First-principles data

Task: estimate the GGA-PBE result for monoclinic PtPdAu₂ intermetallic [P2/m, monoclinic] (under uniaxial strain of +1% in the [001] direction).
Answer: maximum first-shell Pt–neighbour separation r_max 2.885 Å and mean transverse normal strain -0.359 %